First-principles data

1. Ir (iridium) (space group Fm-3m), P interstitial defect, ground-state configuration, P adjacent to 6 Ir: DFT-r2SCAN (remark: rough, from a coarse k-mesh) relaxation volume 19.3 Å³
2. Rh (metallic rhodium) (space group Fm-3m), W–vacancy pair, ground-state configuration along the migration path: RPBE (remark: a rival form or path lies close; the same calculation in PBEsol missed its lab check) relaxation volume -3.1 Å³
3. hexagonal La2O3 (space group P-3m1), N on O's site next to interstitial H, in its lowest form at each charge: DD-r2SCAN (remark: not checked against measurements) relaxation volume in charge state 0 5.8 Å³, rate of change of formation energy with (001) in-plane biaxial tensile strain at charge 0 -62 meV/%, dE_f/dε (uniaxial stress ∥ [100], tensile ε > 0, q = 0) -12 meV/%
4. fcc platinum, substitutional Cu dopant: DFT-PBEsol (remark: this method missed its lab check) relaxation volume -3.2 Å³, strain derivative of the formation energy under tensile biaxial strain in the (111) plane 45 meV/%, strain coefficient of the formation energy for uniaxial stress along [100], tension positive 10 meV/%
5. beta-silicon nitride, B substitutional on Si neighboring a P substitutional on Si, most stable geometry for each charge state: DFT-HSE06 (remark: not checked against measurements) relaxation volume (charge state +1, electron reservoir at the VBM) -9.8 Å³, ΔV_rel (q = +1, EF = EC) -7.6 Å³
6. zinc-blende indium(III) phosphide, Si substitutional on P, most stable geometry for each charge state: DD-r2SCAN relaxation volume in charge state 0 4.9 Å³, rate of change of formation energy with (001) in-plane biaxial tensile strain at charge 0 -20 meV/%, dE_f/dε for uniaxial stress ∥ [110] (ε > 0 in tension, q = 0, min. over orientations) -28 meV/%, strain derivative of the defect formation energy for uniaxial stress along [110] (tensile strain positive), charge state 0, maximum over defect orientations 8 meV/%
7. zircon (ZrSiO4), F substitutional on O neighboring a H interstitial defect, most stable geometry for each charge state: DFT-HSE06 (remark: the pair may not be bound; not checked against measurements) relaxation volume (charge state +2, electron reservoir at the VBM) 4.4 Å³, ΔV_rel (q = +2, EF = EC) 13.3 Å³, change in formation energy per unit tensile biaxial strain in the (001) plane for charge state +2 with the Fermi level at the valence band maximum -70 meV/%, rate of change of the formation energy with uniaxial-stress tensile strain along [100], q = +2, Fermi energy at the valence band edge, lowest value over orientations -112 meV/%, strain coefficient of the formation energy (tension positive) for uniaxial loading along [100] with free lateral relaxation, most positive over orientations, charge +2, Fermi level at EV 46 meV/%
8. B20 cobalt monosilicide, Ti substitutional on Co: DFT-PBEsol (remark: not checked against measurements) relaxation volume 9.4 Å³, on-site magnetic moment of the solute 0.0 μ_B, ΔM_tot (defective minus pristine cell) 0.0 μ_B, strain derivative of the formation energy under tensile biaxial strain in the (001) plane -172 meV/%, strain coefficient of the formation energy for uniaxial stress along [100], tension positive -62 meV/%
9. baddeleyite-type hafnium dioxide, Si substitutional on Hf neighboring an O interstitial, most stable geometry for each charge state: DD-r2SCAN (remark: not checked against measurements) relaxation volume (charge state -2, electron reservoir at the VBM) -0.9 Å³, ΔV_rel (q = -2, EF = EC) -3.4 Å³, change in formation energy per unit tensile biaxial strain in the (001) plane for charge state -2 with the Fermi level at the valence band maximum 52 meV/%, strain derivative of the defect formation energy under uniaxial tension along [100], charge state -2, Fermi level at the VBM -36 meV/%
10. InGaZnO4 (IGZO) (space group P2/m), Li substitutional on Zn neighboring a Zn-on-Ga antisite defect, ordered-cation model, ground-state structure for each q: HSEsol (remark: not checked against measurements) relaxation volume (charge state -1, electron reservoir at the VBM) 0.9 Å³, ΔV_rel (q = -1, EF = EC) -2.7 Å³
11. Al3Sc (space group Pm-3m), Sc vacancy: DFT-r2SCAN point-defect relaxation volume from a 216-site supercell calculation -6.4 Å³, d_min(vacancy–Al) 2.82 Å
12. m-zirconium oxide, Be substitutional on Zr, most stable geometry for each charge state: DD-r2SCAN (remark: not checked against measurements) relaxation volume (charge state -2, electron reservoir at the VBM) 6.1 Å³, ΔV_rel (q = -2, EF = EC) 5.5 Å³, change in formation energy per unit tensile biaxial strain in the (001) plane for charge state -2 with the Fermi level at the valence band maximum -60 meV/%, strain derivative of the defect formation energy under uniaxial tension along [100], charge state -2, Fermi level at the VBM -125 meV/%